Computed values

Q: What does r2SCAN+rVV10 give for the (01-1) surface of triclinic Sr₄Mg₂WTeO₁₂ [P-1, triclinic]?
A: The surface energy is 1.56 J m-2.